When orthorhombic BiBa4Sb (No. 65) is calculated with MACE-MPA-0 (machine-learned potential), the Hill-averaged shear modulus G_H is 11.72 GPa, the Young's modulus (Voigt–Reuss–Hill average) is 29.75 GPa, the maximum zone-centre vibrational frequency of the computational cell is 92.65 cm⁻¹ and the energy relative to the ordered I4mm structure is 1.677 meV/atom. When LuYAl2O6 (P4/mmm) is calculated with MACE-MPA-0 (machine-learned potential), the Hill-averaged shear modulus G_H is 136.4 GPa, the Young's modulus (Voigt–Reuss–Hill average) is 332.3 GPa, the elastic modulus C11 is 365.6 GPa, the elastic modulus C12 is 113.0 GPa, the elastic modulus C13 is 111.2 GPa and the elastic modulus C33 is 368.4 GPa. When trigonal ordered Sn0.625Si0.375 (No. 156) is calculated with PET-OMAD-S (machine-learned potential), the Hill-averaged shear modulus G_H is 21.13 GPa, the Young's modulus (Voigt–Reuss–Hill average) is 55.58 GPa, the elastic modulus C11 is 76.31 GPa, the elastic modulus C12 is 36.55 GPa, the elastic modulus C13 is 31.93 GPa and the elastic modulus C33 is 100.0 GPa. We ran SevenNet-l3i5+D3(BJ) (machine-learned potential) on CSiO4 (C2221) and found that its Hill-averaged shear modulus G_H is 58.47 GPa, its Young's modulus (Voigt–Reuss–Hill average) is 125.3 GPa, its maximum zone-centre vibrational frequency of the computational cell is 1171 cm⁻¹, its ν (Hill average) is 0.071, its longitudinal sound velocity v_l (polycrystalline) is 6.755 km s⁻¹ and its isotropic aggregate V_S is 4.589 km s⁻¹. When Co2NCl (P3m1) is calculated with MACE-MPA-0 (machine-learned potential) (remark: doubtful: it relaxed to a cell whose proportions differ from the given one's by over 8%), the Hill-averaged shear modulus G_H is 27.96 GPa, the Young's modulus (Voigt–Reuss–Hill average) is 72.60 GPa, the elastic modulus C11 is 126.5 GPa, the elastic modulus C12 is 83.20 GPa, the elastic modulus C13 is 17.00 GPa and the elastic modulus C33 is 87.27 GPa. When tetragonal ordered Ge0.5Si0.5S2 (No. 82) is calculated with SevenNet-l3i5 (machine-learned potential), the Hill-averaged shear modulus G_H is 13.71 GPa, the Young's modulus (Voigt–Reuss–Hill average) is 33.52 GPa, the elastic modulus C11 is 36.74 GPa, the elastic modulus C12 is 1.02 GPa, the elastic modulus C13 is 19.56 GPa and the elastic modulus C33 is 39.34 GPa. When hexagonal ordered W0.5Mo0.5Co3 (No. 187) is calculated with MACE-MPA-0 (machine-learned potential), the Hill-averaged shear modulus G_H is 135.3 GPa, the Young's modulus (Voigt–Reuss–Hill average) is 346.0 GPa, the elastic modulus C11 is 459.0 GPa, the elastic modulus C12 is 153.7 GPa, the elastic modulus C13 is 155.8 GPa and the elastic modulus C33 is 497.1 GPa. When InGa2AlSb4 (Pm) is calculated with PBEsol, the Hill-averaged shear modulus G_H is 27.39 GPa, the Young's modulus (Voigt–Reuss–Hill average) is 69.46 GPa, the ν (Hill average) is 0.268, the empirical-model Hv is 4.136 GPa and the longitudinal sound velocity v_l (polycrystalline) is 4.043 km s⁻¹.